Simulation summary

Task: estimate the r2SCAN+rVV10 result for TeF4 (space group C2/c).
Answer: average Bader charge of Te 2.78 e and average Bader charge of F -0.70 e